First-principles data

H<sub>2</sub>O* → OH* + H* on Mo(110)
functional: rev-vdW-DF2
oxygen-hydrogen distance in the activated complex (bond being broken): 1.19 Å
magnitude of the TS imaginary frequency with the slab atoms held fixed: 1144 cm^-1
net charge on the adsorbate at the saddle point (Bader partitioning): -0.37 e
ZPE correction to the forward barrier: -0.18 eV

Langmuir–Hinshelwood step acac(a) + CH<sub>3</sub>OH(a) → Hacac(a) + CH<sub>3</sub>O(a) over Ru(10-15), Hacac: acetylacetone (enol), acac: acetylacetonate
functional: rev-vdW-DF2
oxygen-hydrogen distance in the activated complex (bond being broken): 1.47 Å
O-H separation at the saddle point for the nascent bond: 1.08 Å
magnitude of the TS imaginary frequency with the slab atoms held fixed: 364 cm^-1
net charge on the adsorbate at the saddle point (Bader partitioning): -0.91 e
ZPE correction to the forward barrier: -0.09 eV

surface reaction Me-amd(ads) + CH<sub>3</sub>OH(ads) → HMe-amd(ads) + CH<sub>3</sub>O(ads) on Ni(111), HMe-amd: N,N'-dimethylacetamidine, Me-amd: N,N'-dimethylacetamidinate
functional: rev-vdW-DF2
oxygen-hydrogen distance in the activated complex (bond being broken): 1.25 Å
N-H separation at the saddle point for the nascent bond: 1.26 Å
magnitude of the TS imaginary frequency with the slab atoms held fixed: 923 cm^-1
net charge on the adsorbate at the saddle point (Bader partitioning): -0.73 e
ZPE correction to the forward barrier: -0.14 eV

decomposition of chemisorbed or physisorbed COOH to surface-bound CO<sub>2</sub> and H on Co/Si-terminated CoSi<sub>2</sub>(110)
functional: rev-vdW-DF2
oxygen-hydrogen distance in the activated complex (bond being broken): 1.38 Å
magnitude of the TS imaginary frequency with the slab atoms held fixed: 1229 cm^-1
net charge on the adsorbate at the saddle point (Bader partitioning): -1.22 e
ZPE correction to the forward barrier: -0.20 eV

iPr-amd* + CH<sub>3</sub>CH<sub>2</sub>OH* → HiPr-amd* + CH<sub>3</sub>CH<sub>2</sub>O* on the Cu(111) surface, HiPr-amd: N,N'-diisopropylacetamidine, iPr-amd: N,N'-diisopropylacetamidinate
functional: rev-vdW-DF2
oxygen-hydrogen distance in the activated complex (bond being broken): 1.21 Å
N-H separation at the saddle point for the nascent bond: 1.29 Å
magnitude of the TS imaginary frequency with the slab atoms held fixed: 721 cm^-1
net charge on the adsorbate at the saddle point (Bader partitioning): -0.54 e
ZPE correction to the forward barrier: -0.10 eV

reaction of adsorbed H<sub>2</sub>O with adsorbed O to give 2 adsorbed OH on Ir(111)
functional: rev-vdW-DF2
oxygen-hydrogen distance in the activated complex (bond being broken): 1.23 Å
H-O separation at the saddle point for the nascent bond: 1.20 Å
magnitude of the TS imaginary frequency with the slab atoms held fixed: 784 cm^-1
net charge on the adsorbate at the saddle point (Bader partitioning): -0.77 e
ZPE correction to the forward barrier: -0.09 eV

the reaction CH2OH* → HCHO* + H* on Ni/Si-terminated NiSi(010) (axes b < a < c)
functional: rev-vdW-DF2
oxygen-hydrogen distance in the activated complex (bond being broken): 1.39 Å
magnitude of the TS imaginary frequency with the slab atoms held fixed: 957 cm^-1
net charge on the adsorbate at the saddle point (Bader partitioning): -1.13 e
ZPE correction to the forward barrier: -0.19 eV

H–O bond scission of OH* to H* + O* over the Al/Ni termination of NiAl(110)
functional: rev-vdW-DF2
oxygen-hydrogen distance in the activated complex (bond being broken): 1.40 Å
magnitude of the TS imaginary frequency with the slab atoms held fixed: 1103 cm^-1
net charge on the adsorbate at the saddle point (Bader partitioning): -1.29 e
ZPE correction to the forward barrier: -0.16 eV

CH<sub>2</sub>OH* → HCHO* + H* on the Si-terminated tetragonal WSi<sub>2</sub>(112) surface
functional: rev-vdW-DF2
oxygen-hydrogen distance in the activated complex (bond being broken): 1.22 Å
magnitude of the TS imaginary frequency with the slab atoms held fixed: 1351 cm^-1
net charge on the adsorbate at the saddle point (Bader partitioning): -1.06 e
ZPE correction to the forward barrier: -0.17 eV

the reaction CH2OH* → HCHO* + H* on Al-terminated Al3Ti(110)
functional: rev-vdW-DF2
oxygen-hydrogen distance in the activated complex (bond being broken): 1.28 Å
magnitude of the TS imaginary frequency with the slab atoms held fixed: 1219 cm^-1
ZPE correction to the forward barrier: -0.19 eV

COOH* → CO<sub>2</sub>* + H* on W(110)
functional: rev-vdW-DF2
oxygen-hydrogen distance in the activated complex (bond being broken): 1.29 Å
magnitude of the TS imaginary frequency with the slab atoms held fixed: 1490 cm^-1
net charge on the adsorbate at the saddle point (Bader partitioning): -1.40 e
ZPE correction to the forward barrier: -0.21 eV

the reaction COOH* → CO2* + H* on Si-terminated TaSi2(10-12)
functional: rev-vdW-DF2
oxygen-hydrogen distance in the activated complex (bond being broken): 1.45 Å
magnitude of the TS imaginary frequency with the slab atoms held fixed: 1126 cm^-1
net charge on the adsorbate at the saddle point (Bader partitioning): -1.40 e
ZPE correction to the forward barrier: -0.19 eV

reaction of adsorbed H<sub>2</sub>O with adsorbed Cl to form adsorbed HCl and adsorbed OH on the Si-terminated (111) surface of TiSi<sub>2</sub> in the C54 structure
functional: rev-vdW-DF2
oxygen-hydrogen distance in the activated complex (bond being broken): 1.48 Å
H-Cl separation at the saddle point for the nascent bond: 1.42 Å
magnitude of the TS imaginary frequency with the slab atoms held fixed: 97 cm^-1
net charge on the adsorbate at the saddle point (Bader partitioning): -0.81 e
ZPE correction to the forward barrier: -0.11 eV

splitting of chemisorbed MoO(OH)Cl<sub>2</sub> into adsorbed MoO<sub>2</sub>Cl<sub>2</sub> and a hydrogen adatom on Si-terminated Mo<sub>5</sub>Si<sub>3</sub>(110)
functional: rev-vdW-DF2
remark: a lower path, on which other bonds change too, may exist; the barrier may be far too high, as the path may not begin at the reactant's lowest pose
oxygen-hydrogen distance in the activated complex (bond being broken): 1.34 Å
magnitude of the TS imaginary frequency with the slab atoms held fixed: 1368 cm^-1
net charge on the adsorbate at the saddle point (Bader partitioning): -2.41 e
ZPE correction to the forward barrier: -0.19 eV

H<sub>2</sub>O* + O* → 2 OH* on the Al/Rh-terminated RhAl(110) surface
functional: rev-vdW-DF2
oxygen-hydrogen distance in the activated complex (bond being broken): 1.19 Å
H-O separation at the saddle point for the nascent bond: 1.27 Å
magnitude of the TS imaginary frequency with the slab atoms held fixed: 722 cm^-1
net charge on the adsorbate at the saddle point (Bader partitioning): -1.44 e
ZPE correction to the forward barrier: -0.10 eV

CH<sub>3</sub>CH<sub>2</sub>OH* → CH<sub>3</sub>CH<sub>2</sub>O* + H* on Rh(111) precovered with 6.0 Cl/nm², lateral cell area: 1.01 nm²
functional: rev-vdW-DF2
oxygen-hydrogen distance in the activated complex (bond being broken): 1.53 Å
magnitude of the TS imaginary frequency with the slab atoms held fixed: 888 cm^-1
net charge on the adsorbate at the saddle point (Bader partitioning): -0.22 e
ZPE correction to the forward barrier: -0.23 eV

the reaction CH2OH* → HCHO* + H* on Ni-terminated δ-Ni2Si(100) (axes b < a < c)
functional: rev-vdW-DF2
oxygen-hydrogen distance in the activated complex (bond being broken): 1.39 Å
magnitude of the TS imaginary frequency with the slab atoms held fixed: 1063 cm^-1
net charge on the adsorbate at the saddle point (Bader partitioning): -0.20 e
ZPE correction to the forward barrier: -0.21 eV

reaction H2O* + O* → 2 OH* on Si-terminated tetragonal MoSi2(112) precovered with 14.5 O per nm², lateral cell area: 1.24 nm²
functional: rev-vdW-DF2
remark: the layer has a lower arrangement that the search missed; the surface itself rearranges; the layer rearranges into a lower form than its reference; may include a further rebuilding of the surface
oxygen-hydrogen distance in the activated complex (bond being broken): 1.23 Å
H-O separation at the saddle point for the nascent bond: 1.24 Å
magnitude of the TS imaginary frequency with the slab atoms held fixed: 693 cm^-1
net charge on the adsorbate at the saddle point (Bader partitioning): -1.52 e
ZPE correction to the forward barrier: -0.11 eV

decomposition of chemisorbed or physisorbed CHOH to surface-bound HCO and H on N/Ti-terminated TiN(100)
functional: rev-vdW-DF2
oxygen-hydrogen distance in the activated complex (bond being broken): 1.25 Å
magnitude of the TS imaginary frequency with the slab atoms held fixed: 1311 cm^-1
net charge on the adsorbate at the saddle point (Bader partitioning): -0.14 e
ZPE correction to the forward barrier: -0.13 eV